Calculations on BaLiSbCl$_6$ in No. 149 with r2SCAN with spin–orbit coupling yield a magnitude of the valence-band spin splitting of 0.00 meV and a spin splitting of the conduction band of 340 meV.
Calculations on In$_3$Ca$_4$Ge in No. 123 with r²SCAN yield a product of resistivity and electron mean free path along the least favourable axis of 14.5 ×10⁻¹⁶ Ω m².
Calculations on calcium chloride hydroxide in No. 186 with r²SCAN yield an absolute value of the nuclear quadrupole coupling constant of oxygen of 7.34 MHz, a highest nuclear quadrupole resonance frequency of oxygen of 2.20 MHz, an EFG V$_{zz}$ (H) of 4.31 ×10²¹ V/m², a η$_Q$(H) of 0.00, an absolute value of the nuclear quadrupole coupling constant of hydrogen of 0.298 MHz and a highest nuclear quadrupole resonance frequency of hydrogen of 0.223 MHz.
With r2SCAN+rVV10, we obtain for Cs2TlHCl6 in I4mm a nearest-neighbour bond length d(H–Cl) of 1.30 Å, a nearest-neighbour bond length d(Tl–Cl) of 2.50 Å and a nearest-neighbour bond length d(Cs–Cl) of 3.62 Å.
With r²SCAN, we obtain for AgPt$_2$Mo in No. 123 a mean imaginary dielectric constant ε₂ due to interband transitions at wavelengths of 800 to 2500 nm of 53.
Calculations on Sc2Pd8Au in C2/m with r²SCAN yield an electronic density of states N(E$_F$) with SO coupling of 0.37 per eV per atom.
With HSE06, we obtain for C$_9$H$_{16}$O$_3$ in No. 4 a calculated lowest direct bandgap of 6.47 eV and a calculated band gap including spin-orbit coupling of 6.47 eV.
With r²SCAN, we obtain for Ru$_3$WTa$_6$ in No. 11 a Ta 5d electron count per atom (filled states) of 3.9, a centre of gravity of the occupied Ta 5d states with respect to the Fermi energy of -2.83 eV, a W 5d electron count per atom (filled states) of 5.1, a centre of gravity of the occupied W 5d states with respect to the Fermi energy of -2.54 eV, a Ru 4d electron count per atom (filled states) of 7.3 and a centre of gravity of the occupied Ru 4d states with respect to the Fermi energy of -3.37 eV.
With r²SCAN, we obtain for Y3Pd2Ag3 in P-62m an EFG V$_{zz}$ (Y) of 5.04 ×10²¹ V/m², a η$_Q$(Y) of 0.03, an EFG V$_{zz}$ (Pd) of 10.2 ×10²¹ V/m², a η$_Q$(Pd) of 0.00, an absolute value of the nuclear quadrupole coupling constant of palladium of 163 MHz and a highest nuclear quadrupole resonance frequency of palladium of 48.9 MHz.
Calculations on Sr₂CoHfO₆ in #225 with HSE06 yield a calculated lowest direct bandgap of 2.33 eV and a calculated band gap including spin-orbit coupling of 2.31 eV.
Calculations on HfAg$_2$BaF$_8$ in No. 10 with r²SCAN yield a shear modulus of 14.0 GPa, an elastic modulus of 37.7 GPa, a Poisson's ratio (μ) of 0.35, a crystal density of 5.84 g/cm^3, a bulk modulus of elasticity of 34.2 GPa and a universal anisotropy index A^U of 2.0.
With HSE06, we obtain for Bi$_3$Y$_4$As in No. 65 a calculated E$_g$ of 0.0 eV.